Simulation summary

r2SCAN meta-GGA predicts that Tl2Cr2TeS6 (C2/m, monoclinic) has an electrons per atom (filled shells, Tl 6s) of 1.8, a band centre from the valence band top (filled shells, Tl 6s) of -5.44 eV, an electrons per atom (filled shells, Tl 6p) of 0.9, an electrons per atom (filled shells, Cr 3d) of 4.7, a band centre from the valence band top (filled shells, Cr 3d) of -2.78 eV and an electrons per atom (filled shells, Te 5s) of 1.9.